Computed values

Calculations on the (001) surface of Sr2ZrTiN4 in P4mm with r2SCAN meta-GGA yield a surface energy of 0.82 J m⁻². With r2SCAN meta-GGA, we obtain for the (103) surface of SnGe2 in Pmma a surface energy of 0.79 J m⁻². With r2SCAN meta-GGA, we obtain for a (101) slab of Ti₂MnNdO₆ in P4₂/nmc a surface energy of 1.37 J m⁻². With r2SCAN meta-GGA, we obtain for a (0001) slab of Al₂TiNaB₄ in P6₃/mmc a surface energy of 0.36 J m⁻². Calculations on a (211) slab of Sc₂Sr₂O₅ in Ima2 with r2SCAN meta-GGA yield a surface energy of 1.19 J m⁻². With r2SCAN meta-GGA, we obtain for a (001) slab of AlTi₂Hf in I4/mmm a surface energy of 1.88 J m⁻². With r2SCAN meta-GGA, we obtain for a (112̄0) slab of Mo₃W₃Zr₄Si₂ in P6̄m2 a surface energy of 2.52 J m⁻². Calculations on a (001) slab of ZnIrY in Pnma with r2SCAN meta-GGA yield a surface energy of 1.48 J m⁻². Calculations on the (001) surface of Mg16Sn8Ge8AsN31 in P1 with r2SCAN meta-GGA yield a surface energy of 1.61 J m⁻². With r2SCAN meta-GGA, we obtain for the (001) surface of β-CdP2 in P43212 a surface energy of 0.49 J m⁻². Calculations on a (211̄) slab of MoLi₄O₅ in P1̄ with r2SCAN meta-GGA yield a surface energy of 0.67 J m⁻². Calculations on a (112̄0) slab of NiCoMnTiSb₂ in R3m with r2SCAN meta-GGA yield a surface energy of 1.51 J m⁻². Calculations on a (011̄2) slab of Al₂Os₂FeSc in P3̄m1 with r2SCAN meta-GGA yield a surface energy of 2.00 J m⁻². Calculations on a (110) slab of TiZr₂Si in P4₂/n with r2SCAN meta-GGA yield a surface energy of 1.80 J m⁻². Calculations on a (041) slab of CuRbS₄ in C2/c with r2SCAN meta-GGA yield a surface energy of 0.18 J m⁻². With r2SCAN meta-GGA, we obtain for a (001) slab of KAg₃Ru₂S₆O₂₄ in P1̄ (remark: perhaps lowered by a distortion) a surface energy of 0.29 J m⁻². With r2SCAN meta-GGA, we obtain for a (101) slab of anatase HfO₂ a surface energy of 1.08 J m⁻². With r2SCAN meta-GGA, we obtain for a (110) slab of GaBe₂PN₄ in Pc (remark: may be polar) a surface energy of 1.76 J m⁻². Calculations on a (210) slab of Ag₂SrO₄ in P4₂/mmc with r2SCAN meta-GGA yield a surface energy of 0.67 J m⁻². Calculations on a (101̄) slab of Lu₂O₅C in C2/c with r2SCAN meta-GGA yield a surface energy of 1.19 J m⁻². With r²SCAN+rVV10, we obtain for a (010) slab of PtK₂Te₂ in Immm a surface energy of 0.45 J m⁻². With r2SCAN meta-GGA, we obtain for a (100) slab of NiFeSi₂ in P2₁ a surface energy of 1.68 J m⁻². Calculations on a (109) slab of Ni₃YP₃ in I4/mmm (NM calculation) with GGA-PBEsol yield a surface energy of 1.17 J m⁻². Calculations on a (103) slab of Zn₂CuNi in P4/mmm (NM calculation) with r2SCAN meta-GGA (remark: perhaps lowered by a distortion) yield a surface energy of 1.45 J m⁻². With r2SCAN meta-GGA, we obtain for the (001) surface of NaHf4Nb6Sn4C8 in P2/m a surface energy of 0.35 J m⁻². With r2SCAN meta-GGA, we obtain for a (100) slab of Th in Fm3̄m a surface energy of 1.18 J m⁻². Calculations on a (101̄1) slab of Rh₉Y₂Sr in R3̄m with r2SCAN meta-GGA yield a surface energy of 1.77 J m⁻². Calculations on a (112) slab of Ga₈AgLi₇Te₁₆ in P4̄ with r2SCAN meta-GGA yield a surface energy of 0.36 J m⁻². Calculations on a (101̄3) slab of AlBe₂CuO₄ in P3̄m1 with r²SCAN+U yield a surface energy of 1.62 J m⁻². With r2SCAN meta-GGA, we obtain for a (101) slab of Al₅Ge in Cmmm a surface energy of 0.86 J m⁻². Calculations on a (100) slab of franklinite (Fe₂ZnO₄) with r²SCAN+U yield a surface energy of 1.31 J m⁻². With r²SCAN+rVV10, we obtain for a (100) slab of InZn₂AsSe₂ in Imm2 a surface energy of 0.64 J m⁻².